First-principles data

Q: What does transition-state theory on r2SCAN+rVV10 give for a single Cu adatom at a close-packed step of Ir(100) (remark: this method missed its lab check on barriers)?
A: The step-down hop rate per path at 25 °C is 0.00020 s⁻¹, the step-down hop rate per path at 100 °C is 0.37 s⁻¹, the step-down hop rate per path at 250 °C is 2000 s⁻¹ and the step-down hop rate per path at 400 °C is 230000 s⁻¹.

Q: What does PBEsol ΔSCF on r2SCAN+rVV10 geometries give for a C atom (bonded to H and 2 C, and to In of the surface) of intact adsorbed MgCp2 on amorphous InGaZnO4 bearing 6.9 OH groups per square nanometer (θ = 0.86 nm⁻²) (remark: its lab check passed, but had no case like this; one small patch, and a learned potential made the glass; the surface is metastable, as it has a lower form; partly dissociated, with a bond stretched by over 18%; a bond of the surface opens)?
A: The C 1s XPS peak position on a binding-energy scale zeroed at the adsorbate-free surface's vacuum level and calibrated with one measured line is 289.09 eV.

Task: estimate the transition-state theory on HSE06-D3(BJ)//r2SCAN+rVV10 with a CCSD(T) cluster correction result for the etch step (*O)3SiF + FNO(g) → (*O)2SiF2 + *ONO (FNO breaking the Si-O back bond) on (101) surface of α-cristobalite SiO2 with 4.9 fluorine atoms per square nanometer (1.63 nm² supercell) (remark: r2SCAN+rVV10 missed its lab check on barriers; a lower path may exist).
Answer: log₁₀[r(1 Torr, 25 °C)/s⁻¹] for reaction from the gas phase (r per free site) -6.9, log₁₀[r(1 Torr, 250 °C)/s⁻¹] for reaction from the gas phase (r per free site) -3.4, log₁₀[r(1 Torr, 600 °C)/s⁻¹] for reaction from the gas phase (r per free site) -1.3, decadic logarithm of the barrier-crossing rate constant in s⁻¹ from the adsorbed state at 25 °C 0.6 and decadic logarithm of the barrier-crossing rate constant in s⁻¹ from the adsorbed state at 250 °C 5.0

Task: estimate the transition-state theory on HSE06-D3(BJ)//r2SCAN+rVV10 result for the reaction HfCl4 → HfCl3* + Cl* at a full inhibitor layer of butylamine (bound by BuNH2 + OH* → C4H10N* + H2O; 4.2 per nm²) on amorphous HfO2 surface bearing 6.7 OH groups per nm² (1.19 nm² supercell, gas pressure 10 Pa) (remark: not checked against measurements; from a constrained structure, not a true saddle; one patch of a glass that a learned potential made; other bonds change too; with estimated vibrations).
Answer: log10 of the reverse rate constant in s⁻¹ at 250 °C 7.6 and base-10 logarithm of the per-site forward rate in s⁻¹ at 250 °C, assuming no reverse reaction 4.1

Task: estimate the r2SCAN+rVV10//rev-vdW-DF2 result for the reaction SiCl(CH3)2* → SiClCH3* + CH3* on Ru(0001) (remark: the same calculation in rev-vdW-DF2 missed its lab check).
Answer: activation energy (Ea) relative to the adsorbed reactant state 0.20 eV

Q: What does harmonic transition-state theory on RPBE//rev-vdW-DF2 give for the reaction Rh(C2H4)2(Cp)* + H* → Rh(C2H4)2* + CpH* on Rh(211) (remark: a pose with a barely broken bond is lower; only an estimate, as no saddle converged)?
A: The log10(k_rev/s⁻¹) at 300 °C, per site at unit coverages is -9.6.

Task: estimate the PBEsol + Kubo-Greenwood result for antisite disorder in Ni2Si (dinickel silicide) [Pnma] (long-range order parameter S = 0.74, with 1 fully ordered and 0 fully disordered, static lattice, directionally averaged) (remark: not checked against measurements; a cell changed shape, which a film might not allow).
Answer: electrical resistivity in the T → 0 limit 81.7 μΩ cm

Q: What does r²SCAN give for the Rh adatom on Al-terminated CsCl-type RhAl(210) (ideal cut, lowest-energy termination) (remark: not checked against measurements; uses lower magnetic states in which it wasn't relaxed)?
A: The effective formation energy E_f,eff at T = 300 °C, referenced to the stoichiometric bulk is 0.63 eV.

Task: estimate the r2SCAN with semicore states result for an O atom (bonded to 3 In and 1 Zn at 1.98 to 2.22 Å) in amorphous In-Zn oxide (In:Zn = 2:1) (defect-free, quenched sample 2) (remark: such values missed their lab check; a learned potential made the glass).
Answer: ¹⁷O quadrupolar coupling constant C_Q -1.72 MHz

Q: What does G₀W₀@r2SCAN + r2SCAN relaxation energies give for Pt on Ge's site in zinc-blende GeSi [F-43m] (remark: spin-orbit coupling matters here, and is left out; less sure for a partly filled d or f shell; not converged with the cell's size; not checked against measurements)?
A: The E(0/1-) - E_VBM is 0.72 eV.

Task: estimate the LDA result for Ruddlesden-Popper Sr2TiO4 with 1 La for Sr and 1 Sc for Ti in 4 formula units (lowest arrangement found, stress-free, space group P1, the ideal Ruddlesden-Popper cell's axes a ≤ b) (remark: the same calculation in PBEsol on the r2SCAN+rVV10 structure missed its lab check).
Answer: ε∞ along a 4.95, bb component of the electronic dielectric tensor 4.97 and clamped-ion dielectric constant in the c direction 4.76

Task: estimate the optB88-vdW//rev-vdW-DF2 result for HN(CH3)2 adsorbed on W(110) (remark: the same calculation in rev-vdW-DF2 missed its lab check on binding energies).
Answer: ΔG_ads (harmonic approximation, 200 °C, 10 Pa) -0.13 eV, ΔG_ads (harmonic approximation, 300 °C, 10 Pa) 0.12 eV and ΔG_ads (harmonic approximation, 400 °C, 10 Pa) 0.38 eV